First-principles data

tetragonal CaIr<sub>2</sub>In<sub>2</sub> [I4/mmm, No. 139]; SevenNet-0 (machine-learned potential); volume per atom: 22.2 Å³/atom
In3Ga2As2Sb3 [C2], on the lattice of In3Ga2P2Sb3; GW (G₀W₀@HSE06); calculated VBM–CBM gap: 0.93 eV